Calculated properties

amorphous As2Se3, reaction As-Se + HCl → As-Cl + H-Se of one molecule with one As-Se bond, at one 2.42 Å bond picked for a low transition state, with the attacked As bonded to 3 Se, and the leaving Se to 2 As at an angle of 105° to the bond, at the transition state / r2SCAN+rVV10 (remark: a learned potential made the glass; the attacked bond doesn't fully break) / Bader atomic charge Q of the attacked arsenic centre: 0.61 e / Bader charge on the leaving Se atom: -0.09 e / net atomic charge of the molecule's Cl from Bader analysis: -0.62 e / q_Bader(transferred H): 0.10 e